{"compound": "dissociation of adsorbed SiICH3 into adsorbed CH3 and SiI on the Si-terminated C54 TiSi2(111) surface", "method": "rev-vdW-DF2", "dTS(C-Si), breaking bond [Å]": 2.40, "modulus of the imaginary harmonic frequency of the transition structure on a rigid slab [cm⁻¹]": 251, "q_ads(TS), net Bader charge [e]": -0.56, "ZPE correction to Ea,fwd [eV]": -0.05}
{"compound": "the reaction SiHCH3* → CH3* + SiH* on Si-terminated NiSi2(111)", "method": "rev-vdW-DF2", "dTS(C-Si), breaking bond [Å]": 2.21, "modulus of the imaginary harmonic frequency of the transition structure on a rigid slab [cm⁻¹]": 330, "q_ads(TS), net Bader charge [e]": -0.03, "ZPE correction to Ea,fwd [eV]": -0.05}
{"compound": "SiCH3* dissociation to CH3* + Si* at the Si-terminated Mo3Si(110) surface", "method": "rev-vdW-DF2", "dTS(C-Si), breaking bond [Å]": 2.21, "modulus of the imaginary harmonic frequency of the transition structure on a rigid slab [cm⁻¹]": 265, "q_ads(TS), net Bader charge [e]": -0.28, "ZPE correction to Ea,fwd [eV]": -0.05}
{"compound": "SiCH3* dissociation to CH3* + Si* at the Si-terminated TaSi2(10-12) surface", "method": "rev-vdW-DF2", "dTS(C-Si), breaking bond [Å]": 2.27, "modulus of the imaginary harmonic frequency of the transition structure on a rigid slab [cm⁻¹]": 294, "q_ads(TS), net Bader charge [e]": -0.44, "ZPE correction to Ea,fwd [eV]": -0.04}
{"compound": "reaction SiCH3* → CH3* + Si* on Si-terminated MnP-type RhSi(011) (axes b < a < c)", "method": "rev-vdW-DF2", "dTS(C-Si), breaking bond [Å]": 2.20, "modulus of the imaginary harmonic frequency of the transition structure on a rigid slab [cm⁻¹]": 288, "q_ads(TS), net Bader charge [e]": 0.14, "ZPE correction to Ea,fwd [eV]": -0.05}
{"compound": "the reaction SiC* → C* + Si* on Si-terminated tetragonal WSi2(112)", "method": "rev-vdW-DF2", "remark": "the surface itself rearranges", "dTS(C-Si), breaking bond [Å]": 2.82, "modulus of the imaginary harmonic frequency of the transition structure on a rigid slab [cm⁻¹]": 143, "q_ads(TS), net Bader charge [e]": -1.78, "ZPE correction to Ea,fwd [eV]": -0.02}
{"compound": "reaction cyclo[C(CH2CH3)(SiH)CHCHCHCH]* → (EtCp)* + SiH* on Ni/Si-terminated NiSi(010) (axes b < a < c)", "method": "rev-vdW-DF2", "dTS(C-Si), breaking bond [Å]": 2.74, "modulus of the imaginary harmonic frequency of the transition structure on a rigid slab [cm⁻¹]": 161, "q_ads(TS), net Bader charge [e]": -1.11, "ZPE correction to Ea,fwd [eV]": -0.07}
{"compound": "SiCH3(ads) → CH3(ads) + Si(ads) on the Ni(111) surface", "method": "rev-vdW-DF2", "dTS(C-Si), breaking bond [Å]": 2.34, "modulus of the imaginary harmonic frequency of the transition structure on a rigid slab [cm⁻¹]": 209, "q_ads(TS), net Bader charge [e]": 0.38, "ZPE correction to Ea,fwd [eV]": -0.07}
{"compound": "cyclo[C(CH3)(SiI)CHCHCHCH]* decomposition to adsorbed methylcyclopentadienyl and SiI* over Si-terminated PtSi(011) (indexed with b < a < c)", "method": "rev-vdW-DF2", "remark": "the saddle is mainly another motion than the bond's breaking; further bonds break past the saddle", "dTS(C-Si), breaking bond [Å]": 1.99, "modulus of the imaginary harmonic frequency of the transition structure on a rigid slab [cm⁻¹]": 53, "q_ads(TS), net Bader charge [e]": -0.07, "ZPE correction to Ea,fwd [eV]": -0.02}
{"compound": "breakdown of Si(CH3)(CHCH2) already adsorbed on Al-terminated θ-CuAl2(001) into co-products SiCH3* and CH2CH*", "method": "rev-vdW-DF2", "dTS(C-Si), breaking bond [Å]": 2.45, "modulus of the imaginary harmonic frequency of the transition structure on a rigid slab [cm⁻¹]": 96, "q_ads(TS), net Bader charge [e]": -2.40, "ZPE correction to Ea,fwd [eV]": -0.05}
{"compound": "SiHCH3* fragmentation step giving CH3* + SiH* on an Co(0001) slab", "method": "rev-vdW-DF2", "dTS(C-Si), breaking bond [Å]": 2.29, "modulus of the imaginary harmonic frequency of the transition structure on a rigid slab [cm⁻¹]": 206, "q_ads(TS), net Bader charge [e]": 0.21, "ZPE correction to Ea,fwd [eV]": -0.01}
{"compound": "the reaction SiHCH3* → CH3* + SiH* on Co/Si-terminated CoSi(100)", "method": "rev-vdW-DF2", "dTS(C-Si), breaking bond [Å]": 2.49, "modulus of the imaginary harmonic frequency of the transition structure on a rigid slab [cm⁻¹]": 92, "q_ads(TS), net Bader charge [e]": 0.13, "ZPE correction to Ea,fwd [eV]": -0.01}